Simulation summary

| Compound | Space group | Functional | Total magnetic moment per atom [Bohr magnetons per atom] |
|---|---|---|---|
| Ru$_8$Al$_4$Ge$_3$Si$_6$ | C2/c | DFT (r2SCAN) | 0.00 |
| Mg6Pd3Sn | P4/mmm | DFT-PBEsol | 0.00 |
| CaLaAlSiO6 | F-43m | DFT (r2SCAN) | 0.00 |
| YIrSe$_2$S | Pnma | HSE06+D3 | 0.00 |
| Fe$_2$Pd | I4/mmm | DFT (r2SCAN) | 2.13 |
| NaC4 | Immm | optB86b-vdW | 0.00 |
| MgGa$_2$SiP$_4$ | I$\bar{4}$2m | r²SCAN+rVV10 | 0.00 |
| Ga$_2$TeSe$_2$ | Imm2 | HSE06+D3 | 0.00 |
| Sc3HfTe4 | P-3m1 | DFT (r2SCAN) | 0.00 |
| CaMnGe | P4/nmm | DFT (r2SCAN) | 0.00 |
| Fe3W3C-type Zr$_3$V$_3$O | - | DFT (r2SCAN) | 0.14 |
| ScAsSe3 | P63/m | r²SCAN+rVV10 | 0.00 |